crystal	case	method	Bader charge of Hf (ground state) [e]	change in the Bader charge of Hf (from the perfect crystal) [e]
monoclinic hafnium oxide	defect pair of fluorine replacing oxygen and the hafnium vacancy (F_O–V_Hf), charge -3, on the O site with 3 Hf at 2.04 to 2.14 Å, atom: Hf with 6 O at 2.05 to 2.23 Å and 1 F at 2.16 Å, 2.2 Å from the defect	r²SCAN	2.65	0.00